DFT results

BaLaTi2O6 in P4/mmm, neutral Ti vacancy, 30-atom cell by GGA-PBEsol → DOS near EF (about ±0.4 eV) 0.405 states/eV per atom
PbSnPo2 in R-3m by HSE → atomic volume 35.5 Å³/atom
chalcopyrite AgGaS2 in I-42d by DFT-LDA → calculated largest eigenvalue gap in the neighborhood of the Fermi level 0.860 eV, calculated E_LUMO − E_HOMO 0.860 eV; vs observed: band gap 2.69 eV (chalcopyrite, 300 K, direct)
Li2UBr6 in P-31c, atomically thin sheet, 2-layer by LDA+U (remark: not the ground state) → magnetic moment 0.22 Bohr magnetons per atom
ordered RbMg0.5Cd0.5F3 in P4/mmm, Al-for-Cd substitution (Al_Cd), site fraction 1/4 by GGA-PBEsol → substitution energy -2.61 eV
Cs2TlSb in Imm2 by HLE16 → conduction-band effective mass 1.13 m₀
Zr3ON in R3c by BLYP → calculated band gap 0.00 eV
CaGa2Al in Pnma, neutral Ga-on-Al antisite, 32-atom cell by HSE → DOS near EF (about ±0.4 eV) 0.254 states/eV per atom